First-principles data

* the reactant complex of the gas-phase abstraction AlCl3 + SiH3 → AlCl2 + SiH3Cl, doublet: ωB97X-D3(BJ) ΔS(298 K, 1 bar) relative to separated reactants -129.3 J/(mol K), Al···Si separation in the additional bonding contact between the reactants 2.70 Å, MBO of the extra Al–Si bond between the two reactants 0.39, Σq_Hirshfeld (atoms of reactant 1) -0.19 e, total spin population on the atoms of the first reactant 0.37
* pre-reactive complex for gas-phase ligand exchange between NbBr5 and SiH3N(CH3)2 to give Nb(N(CH3)2)Br4 and SiH3Br, multiplicity = 1: ωB97X-D3(BJ) ΔS(298 K, 1 bar) relative to separated reactants -199.9 J/(mol K), Σq_Hirshfeld (atoms of reactant 1) -0.09 e
* product complex of the gas-phase reaction Zr(N(CH3)2)4 + HOSiH2OSiH2OH → Zr(OSiH2OSiH2OH)(N(CH3)2)3 + HN(CH3)2, singlet; second reactant: a molecular model of a pair of neighbouring silanols; surface modeled: silica: ωB97X-D3(BJ) ΔS(298 K, 1 bar) relative to separated reactants -220.1 J/(mol K), Σq_Hirshfeld (atoms of reactant 1) 0.32 e
* association complex formed by WOF4 and Zn(C2H5)2 in the gas phase before they exchange ligands to yield WO(C2H5)F3 and Zn(C2H5)F, multiplicity = 1: ωB97X-D3(BJ) ΔS(298 K, 1 bar) relative to separated reactants -170.0 J/(mol K), Σq_Hirshfeld (atoms of reactant 1) -0.08 e
* product complex of the gas-phase ligand exchange Pt(MeCp)(CH3)3 + AlI3 → Pt(MeCp)(CH3)2I + Al(CH3)I2, multiplicity = 1: ωB97X-D3(BJ) ΔS(298 K, 1 bar) relative to separated reactants -197.5 J/(mol K), Σq_Hirshfeld (atoms of reactant 1) 0.18 e
* product complex of the gas-phase reaction Al(CH3CH(CH3)O)(CH3)2 + SiF(OSiH3)3 → Al(CH3)2F + Si(OSiH3)3(OCH(CH3)2), singlet; second reactant: a molecular model of a fluoride; surface modeled: silica: ωB97X-D3(BJ) ΔS(298 K, 1 bar) relative to separated reactants -241.2 J/(mol K), Σq_Hirshfeld (atoms of reactant 1) 0.12 e
* the reactant complex of the gas-phase oxidative addition CuCl + HI → CuHClI, singlet: ωB97X-D3(BJ) ΔS(298 K, 1 bar) relative to separated reactants -114.9 J/(mol K), Σq_Hirshfeld (atoms of reactant 1) -0.24 e
* reactant complex of the gas-phase reaction Hf(CH3O)3Cp + cyclo[OSiH2OSiH2OSiH2] → Hf(OSiH2OSiH2OSiH2(cyclo[CHCHCHCHCH]))(CH3O)3, singlet; second reactant: a molecular model of a siloxane ring of three Si; surface modeled: silica: ωB97X-D3(BJ) ΔS(298 K, 1 bar) relative to separated reactants -204.5 J/(mol K), r(O-Si) for the shorter additional inter-reactant bond 2.09 Å, Mayer bond order of the shorter additional O-Si bond between the two reactants 0.34, O–Si bond length for the longer additional bond between the two reactants 2.13 Å, MBO(O–Si) for the longer additional inter-reactant bond 0.31, Σq_Hirshfeld (atoms of reactant 1) 0.26 e
* entrance-channel complex of the gas-phase RhH(CO)4 + OH → Rh(CO)4 + H2O abstraction, multiplicity = 2: ωB97X-D3(BJ) ΔS(298 K, 1 bar) relative to separated reactants -107.2 J/(mol K), Rh···O separation in the additional bonding contact between the reactants 2.40 Å, MBO of the extra Rh–O bond between the two reactants 0.47, Σq_Hirshfeld (atoms of reactant 1) 0.31 e, total spin population on the atoms of the first reactant 0.56
* intermediate in the gas-phase formation of Ni(CH2CHCH2)(CH3) and Al(CH2CHCH2)(CH3)2 from Ni(CH2CHCH2)2 and Al(CH3)3 via ligand exchange, spin multiplicity 1, containing both the breaking and the forming bonds: ωB97X-D3(BJ) ΔS(298 K, 1 bar) relative to separated reactants -190.4 J/(mol K), Ni···Al separation in the additional bonding contact between the reactants 2.62 Å, MBO of the extra Ni–Al bond between the two reactants 0.16, Σq_Hirshfeld (atoms of reactant 1) 0.14 e
* product complex of the gas-phase reaction CH3C(O)OH + Si(OH)3(Si(OH)3) → SiH(OH)3 + Si(OH)3(OC(O)(CH3)), singlet; second reactant: a molecular model of an oxygen vacancy, which is an Si-Si bond; surface modeled: silica: ωB97X-D3(BJ) ΔS(298 K, 1 bar) relative to separated reactants -177.4 J/(mol K), Σq_Hirshfeld (atoms of reactant 1) -0.23 e
* an intermediate of the gas-phase insertion HfF4 + SiH2 → Hf(SiH2F)F3, singlet, with both the old and the new bonds: ωB97X-D3(BJ) ΔS(298 K, 1 bar) relative to separated reactants -144.9 J/(mol K), Hf···H separation in the additional bonding contact between the reactants 2.18 Å, MBO of the extra Hf–H bond between the two reactants 0.23, Σq_Hirshfeld (atoms of reactant 1) -0.08 e
* exit-channel complex of the gas-phase SiCl4 + AlI3 → SiCl3I + AlClI2 ligand exchange, multiplicity = 1: ωB97X-D3(BJ) ΔS(298 K, 1 bar) relative to separated reactants -145.6 J/(mol K), Σq_Hirshfeld (atoms of reactant 1) -0.07 e
* the product complex of the gas-phase reaction WF6 + Si(OH)2(OSiH3)2 → W(OSi(OH)(OSiH3)2)F5 + HF, singlet; second reactant: a molecular model of a geminal silanol; surface modeled: silica: ωB97X-D3(BJ) ΔS(298 K, 1 bar) relative to separated reactants -154.2 J/(mol K), Σq_Hirshfeld (atoms of reactant 1) -0.08 e
* pre-reaction complex in the gas-phase reaction of HfI4 with Si(OOH)(OSiH3)3 to give Hf(OOSi(OSiH3)3)I3 and HI, singlet; second reactant: a molecular model of a hydroperoxide; surface modeled: silica: ωB97X-D3(BJ) ΔS(298 K, 1 bar) relative to separated reactants -217.1 J/(mol K), r(Hf-O) for the shorter additional inter-reactant bond 2.32 Å, Mayer bond order of the shorter additional Hf-O bond between the two reactants 0.34, Hf–O bond length for the longer additional bond between the two reactants 2.34 Å, MBO(Hf–O) for the longer additional inter-reactant bond 0.28, Σq_Hirshfeld (atoms of reactant 1) -0.15 e
* entrance-channel complex of the gas-phase WOCl4 + SiH3 → WOCl3 + SiH3Cl abstraction, multiplicity = 2: ωB97X-D3(BJ) ΔS(298 K, 1 bar) relative to separated reactants -134.6 J/(mol K), W···Si separation in the additional bonding contact between the reactants 3.49 Å, MBO of the extra W–Si bond between the two reactants 0.14, W···H separation in the additional bonding contact between the reactants 2.33 Å, MBO of the extra W–H bond between the two reactants 0.16, Σq_Hirshfeld (atoms of reactant 1) -0.03 e
* exit-channel complex of the gas-phase WBr5 + Si2H6 → WHBr4 + SiH3SiH2Br ligand exchange, multiplicity = 2: ωB97X-D3(BJ) ΔS(298 K, 1 bar) relative to separated reactants -160.4 J/(mol K), Σq_Hirshfeld (atoms of reactant 1) -0.08 e, total spin population on the atoms of the first reactant 1.01
* the product complex of the gas-phase abstraction PtF6 + H → PtF5 + HF, doublet: ωB97X-D3(BJ) ΔS(298 K, 1 bar) relative to separated reactants -69.5 J/(mol K), Σq_Hirshfeld (atoms of reactant 1) -0.27 e, total spin population on the atoms of the first reactant 1.00
* product complex of the gas-phase silylation Ir(EtCp)(chd) + SiH4 → Ir(SiH3)(chd) + EtCpH, singlet; EtCpH: 1-ethylcyclopentadiene, chd: 1,3-cyclohexadiene: ωB97X-D3(BJ) ΔS(298 K, 1 bar) relative to separated reactants -165.2 J/(mol K), Σq_Hirshfeld (atoms of reactant 1) 0.11 e
* reactant complex of the gas-phase ligand exchange Si(CH3)3(N(CH3)2) + AlH3 → SiH(CH3)3 + AlH2(N(CH3)2), multiplicity = 1: ωB97X-D3(BJ) ΔS(298 K, 1 bar) relative to separated reactants -170.9 J/(mol K), Σq_Hirshfeld (atoms of reactant 1) 0.32 e
* exit-channel complex of the gas-phase MoO2Br2 + Si2H6 → MoH(O)2Br + SiH3SiH2Br ligand exchange, multiplicity = 1: ωB97X-D3(BJ) ΔS(298 K, 1 bar) relative to separated reactants -147.9 J/(mol K), Σq_Hirshfeld (atoms of reactant 1) -0.03 e
* exit-channel complex of the gas-phase RhCl3 + AlH(CH3)2 → RhHCl2 + Al(CH3)2Cl ligand exchange, multiplicity = 1: ωB97X-D3(BJ) (remark: a ground state's spin is unsure) ΔS(298 K, 1 bar) relative to separated reactants -194.4 J/(mol K)
* pre-reaction complex for the gas-phase abstraction reaction AlCl3 + H → AlCl2 + HCl, multiplicity = 2: ωB97X-D3(BJ) ΔS(298 K, 1 bar) relative to separated reactants -79.6 J/(mol K), Al···H separation in the additional bonding contact between the reactants 2.10 Å, MBO of the extra Al–H bond between the two reactants 0.27, Σq_Hirshfeld (atoms of reactant 1) -0.13 e, total spin population on the atoms of the first reactant 0.28
* reactant complex of the gas-phase reaction CoCp(CO) + Si(OH)(CH3)(OSiH3)2 → CoH(OSi(CH3)(OSiH3)2)Cp(CO), triplet; second reactant: a molecular model of a silanol beside a methyl; surface modeled: a low-k organosilicate: ωB97X-D3(BJ) ΔS(298 K, 1 bar) relative to separated reactants -191.8 J/(mol K), Co···Si separation in the additional bonding contact between the reactants 2.98 Å, MBO of the extra Co–Si bond between the two reactants 0.16, Co···H separation in the additional bonding contact between the reactants 1.93 Å, MBO of the extra Co–H bond between the two reactants 0.16, Σq_Hirshfeld (atoms of reactant 1) -0.15 e